Compound & Symmetry & System & Method & Remark & Result & observed \\
\hline
CsLaS2 & R-3m & As substituting for S, 1 in 14 & vdW-DF-cx & - & total spin magnetic moment of the cell 0.999 μB; largest atomic spin magnetic moment 0.305 μB & - \\
In$_{5}$GaP$_{5}$As & Pmm2, #25 & neutral indium vacancy (site 3 of 5), periodic cell with 24 atoms & BLYP & doubtful: the moment doesn't fit the electron count, so bands are partly filled on this k-mesh & total spin magnetic moment of the cell 0.700 μB; largest atomic spin magnetic moment 0.151 μB & - \\
Ba4Ir2AlGa & Pm & - & DFT (PBEsol) & - & V/N 35.3 Å³ per atom & - \\
In$_{5}$P$_{4}$As(11$\bar{2}$0) slab & R$\bar{3}$m, #166 & film 5.8 angstroms in thickness & DFT-LDA & doubtful: it includes the strain energy of another functional's geometry & surface energy σ 0.93 J/m2 & - \\
RuFe$_{2}$Al$_{3}$ & P4/mmm, #123 & neutral antisite ruthenium on the aluminum sublattice (8-fold site), periodic cell with 24 atoms & TPSS & - & density of states within about 0.4 eV of the Fermi energy 0.829 states/eV per atom; spin polarization near the Fermi level -40.96 %; total spin magnetic moment of the cell 15.02 μB; largest atomic spin magnetic moment 1.812 μB & - \\
Zr3Ti3NiSb2 & P31m & - & DFT (r2SCAN) & - & a-axis length 7.404 angstrom; lattice constant c 3.680 angstrom & - \\
Al$_{2}$BAs$_{3}$ & - & (010) film, ~11 Å thick, indexed on the ordered crystal's axes, outermost As replaced by P & DFT (PBEsol) & - & nearest-neighbor distance averaged over all atoms 2.172 angstrom; vertical distance between the top and bottom atoms 9.304 angstrom; distance from a substituent to the closest unsubstituted atom of the slab 1.980 angstrom & - \\
fcc Ir & Fm$\bar{3}$m, #225 & - & DFT (r2SCAN) & - & a-axis length 3.844 angstrom; mass density 22.48 g cm⁻³; nearest-neighbor distance averaged over all atoms 2.718 angstrom; shortest nearest-neighbor distance 2.718 angstrom & a = 3.84 Å (fcc, 298 K), density 22.56 g/cm³ (fcc, 293.15 K) \\
Mg$_{2}$TaAlB$_{8}$ & P6/mmm, #191 & neutral antisite magnesium on the aluminum sublattice, 48-atom host supercell, chemical potentials taken from the elemental phases & vdW-DF-cx & doubtful: it includes the strain energy of another functional's geometry & E$_{f}$ 0.17 eV & - \\
NbCu$_{2}$ & P6/mmm, #191 & - & DFT (r2SCAN) & - & a-axis length 4.262 angstrom; lattice constant c 2.572 angstrom & - \\
Cd3ZnS3Te & Cm & - & DFT-LDA & doubtful: the gap is so narrow that the bands may be inverted & effective mass of electrons 0.08 m0 & - \\
Ta3B2 & P4/mbm & (101) surface, 8.7 Å film & DFT (r2SCAN) & - & work function 3.92 eV & - \\
ZrReSe$_{4}$ & C2/m, #12 & sheet, 1-layer-thick film & rVV10 & - & work function 5.42 eV & - \\
Ta4Al2CN & P-3m1 & (11-20) surface, 4.5 Å film & DFT (r2SCAN) & - & computed energy band gap 0.00 eV & - \\
TiVSnS$_{6}$ & R3, #146 & - & rev-vdW-DF2 & - & E$_{f}$ -0.91 eV atom⁻¹ & - \\
PdAg2 & Pnma & (001) surface, 9.1 Å film & hybrid DFT (HSE06) & doubtful: it includes the strain energy of another functional's geometry & surface energy σ 0.97 J/m2 & - \\
NiC4N2H8O4 & C2/m & sheet, 1 layer & rVV10 & doubtful & reciprocal of the direction-averaged inverse hole effective mass 1.082 m0 & - \\
TaRhP & P31m, #157 & neutral carbon in an interstitial position, 27-atom host supercell, chemical potentials taken from the elemental phases & hybrid DFT (HSE06) & doubtful: it includes the strain energy of another functional's geometry & E$_{f}$ 2.00 eV & - \\
Ir2ZnGa & P4/mmm & (110) surface, 8.5 Å film & vdW-DF-C09 & - & computed energy band gap 0.00 eV & - \\
Rb2SiH5F & I4mm & (100) surface, 5.7 Å film & DFT (r2SCAN) & - & surface energy σ 0.22 J/m2 & - \\
AuAg$_{3}$In$_{8}$(111) slab & Pm$\bar{3}$m, #221 & film 3.8 angstroms in thickness & DFT (PBEsol) & doubtful & density of states within about 0.2 eV of the Fermi energy 0.572 states/eV per atom & - \\
Au$_{8}$Ag$_{3}$Al$_{2}$ & Cmmm, #65 & germanium on the aluminum site, 1 out of 4 & hybrid DFT (HSE06) & doubtful: it relaxed to a cell whose proportions differ from the given one's by over 8% & substitution energy 1.33 eV & - \\
MnIr$_{4}$(001) slab & I4/m, #87 & film 5.7 angstroms in thickness & hybrid DFT (HSE06) & not the ground state & magnetic moment per atom 0.51 Bohr magnetons per atom & - \\
BaSr$_{2}$Mg & C2/m, #12 & silver on the magnesium site, 1 out of 8 & DFT (r2SCAN) & doubtful: it includes the strain energy of another functional's geometry & substitution energy -0.22 eV & - \\
Mg$_{3}$Y$_{3}$PtPd$_{2}$ & P$\bar{6}$2m, #189 & - & DFT (r2SCAN) & - & density of states within about 0.2 eV of the Fermi energy 0.693 states/eV per atom & - \\
LaYSiO₅ & No. 7 & - & r2SCAN+rVV10 & - & E$_{f}$ -3.66 eV atom⁻¹ & - \\
MgNi$_{2}$O$_{4}$ & Cmcm, #63 & cobalt on the nickel site, 1 out of 12 & HSEsol & - & total spin magnetic moment of the cell 11 μB; largest atomic spin magnetic moment 1.498 μB & - \\
Y$_{4}$ScSb$_{5}$ & I4/m, #87 & - & DFT (PBEsol) & without LO-TO splitting & highest optical phonon frequency at Γ 196 1/cm & - \\
CrCo$_{5}$As & P4/mmm, #123 & neutral antisite arsenic on the cobalt sublattice (12-fold site), periodic cell with 28 atoms & DFT (PBEsol) & - & density of states within about 0.4 eV of the Fermi energy 0.988 states/eV per atom; total spin magnetic moment of the cell 0.028 μB; largest atomic spin magnetic moment 0.346 μB & - \\
V$_{2}$MoMn & Pmma, #51 & - & PBEsol+SOC & - & density of states within about 0.4 eV of the Fermi energy 0.643 states/eV per atom & - \\
SrNi$_{2}$Al$_{9}$ & P6/mmm, #191 & palladium on the nickel site, 1 out of 12 & hybrid DFT (HSE06) & - & substitution energy -0.22 eV & - \\
Ga$_{6}$PSb$_{4}$As & C2, #5 & - & PET-OMat-S (machine-learned potential) & - & bulk modulus 50 GPa & - \\